Calculated properties

## phenacite-type trigermanium tetranitride, (0001) surface, 4.7 Å thin film
DFT-PBE results
calculated minimum direct band gap: 0.336 eV

## LaY₂LuO₆ (space group P3m1), (112̄0) surface, 7.4 Å thin film
HSE06@PBE results
IP: 5.5 eV